Computed values

* O vacancy with 2 added H atoms near the amorphous Al₂O₃/bixbyite In₂O₃(001) interface, located in bixbyite-type In₂O₃ at a distance of 4.7 Å from interface 1: HISS (remark: one site in one model; the passivant doesn't stay bonded at the defect; the same calculation in HSE06 missed its lab check) +4/+2 transition level above the VBM of bixbyite In₂O₃ 2.60 eV